First-principles data

[DFT-r2SCAN] Ni2MnS4 (Imma): G = 43.6 GPa, elastic modulus (E) = 111 GPa, negative ratio of transverse to axial strain = 0.28, calculated density = 4.48 g/cm^3, bulk modulus = 82.6 GPa, A_U = 0.07
[DFT-r2SCAN] VAu2 (Immm): G = 43.0 GPa, elastic modulus (E) = 117 GPa, negative ratio of transverse to axial strain = 0.36, calculated density = 14.8 g/cm^3, bulk modulus = 139 GPa, A_U = 8.1